Computed values

1. Cu2MoTe4 [I-42m], gap: HSE06, wavelength: 589, thickness: 500: an independent-particle absorption spectrum (r²SCAN, shifted to HSE06's gap) calculated absorption onset relative to the band gap 0.30 eV, variation of the optical absorption onset with polarisation 0.34 eV, absorption coefficient at 589 nm 43.43 per μm, maximum theoretical power conversion efficiency (PCE) of a solar absorber layer 500 nm thick 22.1 %, refractive index at 589 nm 4.34, 589 nm birefringence 0.488
2. NbAg4S2 [P321]: r²SCAN+rVV10 solar absorptivity of a planar surface 45 %, −ε_1/ε_2 at 633 nm 0.19, power reflection coefficient at 633 nm 49 %, visible light transmission (VLT) at 10 nm film thickness 39 %, polarization contrast in reflectance at 633 nm 28 points, ratio of the second-largest to the largest principal plasma energy 1
3. Mg2CdAsN [P4/mmm]: r2SCAN crystallographic density D_x 5.12 g/cm^3, energy relative to competing phases 183 meV atom⁻¹, cohesive energy per atom 2.91 eV atom⁻¹, electronic DOS g(E_F) 0.03 per eV per atom
4. ThSbTe [Immm], wavelength: 1064, thickness: 10: PBE, from the optical spectrum plasma frequency of the conduction electrons 1.59 eV
5. RbAuCl3 [Pm-3m]: r²SCAN+rVV10 calculated electronic band gap 0.00 eV
6. KBa2Nb3O10 [Cmcm]: r2SCAN formation enthalpy -3.04 eV atom⁻¹
7. A15 Nb3Bi: r2SCAN formation enthalpy -0.05 eV atom⁻¹
8. trirutile Cr2WO6: derived from harmonic phonons (r²SCAN+U, with PBEsol+U's Born charges) r2SCAN+U lattice heat capacity per unit volume at 298 K in the harmonic approximation 2.84 MJ/(m³·K)
9. NaNbTeS [P63mc]: r2SCAN magnetic moment 0.00 Bohr magnetons per atom
10. Hg3O2(SO4) [R3m]: r²SCAN+rVV10 magnetic moment 0.00 Bohr magnetons per atom
11. Th4AlSn [I422]: r2SCAN electron-phonon resistivity at 300 K 39.1 uOhm cm
12. K2CaH2F2 [I4/mmm]: r²SCAN+rVV10 crystallographic density D_x 1.98 g/cm^3, energy relative to competing phases 27 meV atom⁻¹, cohesive energy per atom 3.49 eV atom⁻¹